First-principles data

delafossite CuAlO2 (R-3m), partner: Au(111) by r2SCAN+rVV10 -> Wad on Au(111) (r²SCAN+rVV10) 0.97 J/m^2, wetting ratio with the gold (111) surface calculated using r2SCAN with the rVV10 van der Waals correction 0.41, γ_int with Au(111) (r²SCAN+rVV10) 1.53 J/m^2